compound & symmetry & method & result \\
\hline
Ba2Cu2USe5 & C2/m & r²SCAN+rVV10 & elastic constant (C46) 3.3 GPa \\
tetragonal Ir-Ga-Al compound Ir₅GaAl₄ & P4/mmm & DFT-r2SCAN & elastic constant (C11) 377 GPa; elastic constant (C12) 188 GPa; elastic constant (C13) 195 GPa; elastic constant (C33) 358 GPa; elastic constant (C44) 128 GPa; elastic constant (C66) 131 GPa \\
monoclinic Ag₂RuO₄ (silver ruthenium oxide) & C2/m & DFT-r2SCAN & elastic constant (C44) 22.2 GPa; elastic constant (C55) 59.1 GPa; elastic constant (C66) 32.9 GPa; elastic constant (C15) 25.9 GPa; elastic constant (C25) 17.7 GPa; elastic constant (C35) 65.4 GPa \\
orthorhombic V₆O₁₃ (hexavanadium tridecaoxide) & Fmmm & r²SCAN+U & elastic constant (C44) 51.4 GPa; elastic constant (C55) 66.4 GPa; elastic constant (C66) 54.0 GPa \\
monoclinic Ba₂SrLaO₄ (barium strontium lanthanum oxide) & P2/m & DFT-r2SCAN & elastic constant (C46) 4.7 GPa \\
monoclinic Ca-Ga-Al compound Ca₃Ga₃Al & C2/m & DFT-r2SCAN & elastic constant (C44) 40.5 GPa; elastic constant (C55) 34.3 GPa; elastic constant (C66) 35.3 GPa; elastic constant (C15) 0.0 GPa; elastic constant (C25) 0.9 GPa; elastic constant (C35) 0.0 GPa \\
orthorhombic Co-Ni-Pd compound Co₂NiPd₆ & Fmmm & DFT-r2SCAN & elastic constant (C11) 224 GPa; elastic constant (C12) 144 GPa; elastic constant (C13) 151 GPa; elastic constant (C22) 230 GPa; elastic constant (C23) 143 GPa; elastic constant (C33) 233 GPa \\
Sr2ZnNi2(PO4)4 & P1 & r²SCAN+U & elastic constant (C11) 130 GPa; elastic constant (C12) 53.5 GPa; elastic constant (C13) 44.1 GPa; elastic constant (C22) 107 GPa; elastic constant (C23) 56.9 GPa; elastic constant (C33) 121 GPa \\
VNiP2 & Pnma & DFT-r2SCAN & elastic constant (C44) 139 GPa; elastic constant (C55) 90.2 GPa; elastic constant (C66) 138 GPa \\
Ba2CaSnTe4 & P2/m & r²SCAN+rVV10 & elastic constant (C44) 31.6 GPa; elastic constant (C55) 32.1 GPa; elastic constant (C66) 22.1 GPa; elastic constant (C15) -12.5 GPa; elastic constant (C25) 13.3 GPa; elastic constant (C35) 0.6 GPa \\
cubic Mg-Hf-Ru-Rh compound MgHfRuRh & F-43m & DFT-r2SCAN & elastic constant (C11) 287 GPa; elastic constant (C12) 113 GPa; elastic constant (C44) 75.7 GPa \\
orthorhombic BaSrGe (barium strontium germanide) & Pnma & DFT-r2SCAN & elastic constant (C44) 17.5 GPa; elastic constant (C55) 15.7 GPa; elastic constant (C66) 20.7 GPa \\
orthorhombic HoMnSi (holmium manganese silicide) & Pnma & DFT-r2SCAN & elastic constant (C44) 81.8 GPa; elastic constant (C55) 43.1 GPa; elastic constant (C66) 85.2 GPa \\
YScAu4Ga2 & R-3m & DFT-r2SCAN & elastic constant (C11) 140 GPa; elastic constant (C12) 102 GPa; elastic constant (C13) 96.4 GPa; elastic constant (C33) 104 GPa; elastic constant (C44) 12.6 GPa; elastic constant (C14) -8.6 GPa \\
tetragonal Ti-V-Au compound Ti₅VAu₂ & P-4m2 & DFT-r2SCAN & elastic constant (C11) 266 GPa; elastic constant (C12) 92.4 GPa; elastic constant (C13) 79.4 GPa; elastic constant (C33) 265 GPa; elastic constant (C44) 73.2 GPa; elastic constant (C66) 70.0 GPa \\
monoclinic Zr₈C₃N₂ & C2/m & DFT-r2SCAN & elastic constant (C46) -6.4 GPa \\
cubic Ti₃ZnC (titanium zinc carbide) & Pm-3m & DFT-r2SCAN & elastic constant (C11) 362 GPa; elastic constant (C12) 59.2 GPa; elastic constant (C44) 98.5 GPa \\
monoclinic Ba-Ag-Ga compound Ba₂AgGa & P2₁/m & DFT-r2SCAN & elastic constant (C44) 5.5 GPa; elastic constant (C55) 9.6 GPa; elastic constant (C66) 8.5 GPa; elastic constant (C15) 1.1 GPa; elastic constant (C25) 1.5 GPa; elastic constant (C35) -1.4 GPa \\
rhombohedral Ni₄AlSi₃ (nickel aluminum silicide) & R3 & DFT-r2SCAN & elastic constant (C15) 3.9 GPa \\
triclinic C₁₆H₂₆N₂O₇ & P1 & r²SCAN+rVV10 & elastic constant (C24) 2.4 GPa; elastic constant (C25) -0.8 GPa; elastic constant (C26) -0.3 GPa; elastic constant (C34) -3.2 GPa; elastic constant (C35) 0.6 GPa; elastic constant (C36) 1.2 GPa \\
Y2NiGe & P21/m & DFT-r2SCAN & elastic constant (C11) 137 GPa; elastic constant (C12) 55.7 GPa; elastic constant (C13) 45.5 GPa; elastic constant (C22) 137 GPa; elastic constant (C23) 75.0 GPa; elastic constant (C33) 129 GPa \\
trigonal Ag₂HfP₂O₈ & P-3 & DFT-r2SCAN & elastic constant (C11) 108 GPa; elastic constant (C12) 31.5 GPa; elastic constant (C13) 68.9 GPa; elastic constant (C33) 138 GPa; elastic constant (C44) 7.5 GPa; elastic constant (C14) 2.3 GPa \\
rhombohedral Zn₄KSb₃O₁₂ & R3 & DFT-r2SCAN & elastic constant (C11) 199 GPa; elastic constant (C12) 103 GPa; elastic constant (C13) 84.2 GPa; elastic constant (C33) 206 GPa; elastic constant (C44) 54.3 GPa; elastic constant (C14) -2.7 GPa \\
cubic Ti-Pd-Cu-Zn compound TiPdCuZn & F-43m & DFT-r2SCAN & elastic constant (C11) 175 GPa; elastic constant (C12) 147 GPa; elastic constant (C44) 75.2 GPa \\
rhombohedral LiBa₃TaO₆ (lithium barium tantalum oxide) & R-3c & DFT-r2SCAN & elastic constant (C11) 170 GPa; elastic constant (C12) 86.4 GPa; elastic constant (C13) 46.4 GPa; elastic constant (C33) 147 GPa; elastic constant (C44) 18.7 GPa; elastic constant (C14) -8.9 GPa \\
monoclinic ZrO2 & P21/c & DFT-r2SCAN & elastic constant (C44) 86.1 GPa; elastic constant (C55) 88.7 GPa; elastic constant (C66) 129 GPa; elastic constant (C15) 47.6 GPa; elastic constant (C25) -5.8 GPa; elastic constant (C35) 9.1 GPa \\
RbInI4 & R3c & r²SCAN+rVV10 & elastic constant (C11) 13.4 GPa; elastic constant (C12) 7.2 GPa; elastic constant (C13) 6.3 GPa; elastic constant (C33) 14.7 GPa; elastic constant (C44) 3.0 GPa; elastic constant (C14) 2.6 GPa \\
rhombohedral Y₆ZrO₁₂ (yttrium zirconium oxide) & R-3 & DFT-r2SCAN & elastic constant (C15) 3.7 GPa \\
hexagonal Sc₂TiB₆ (scandium titanium boride) & P6/mmm & DFT-r2SCAN & elastic constant (C11) 564 GPa; elastic constant (C12) 45.2 GPa; elastic constant (C13) 79.1 GPa; elastic constant (C33) 407 GPa; elastic constant (C44) 214 GPa \\
cubic V-Au-Al compound V₆AuAl & Pm-3 & DFT-r2SCAN & elastic constant (C11) 271 GPa; elastic constant (C12) 76.4 GPa; elastic constant (C44) 66.0 GPa \\
V2Mo6Cr & P-3m1 & DFT-r2SCAN & elastic constant (C11) 392 GPa; elastic constant (C12) 178 GPa; elastic constant (C13) 194 GPa; elastic constant (C33) 379 GPa; elastic constant (C44) 126 GPa; elastic constant (C14) 32.1 GPa \\
triclinic MnH₁₀C₈O₁₂ & P-1 & r²SCAN+U+rVV10 & elastic constant (C11) 75.6 GPa; elastic constant (C12) 43.9 GPa; elastic constant (C13) 20.4 GPa; elastic constant (C22) 67.1 GPa; elastic constant (C23) 29.0 GPa; elastic constant (C33) 51.3 GPa \\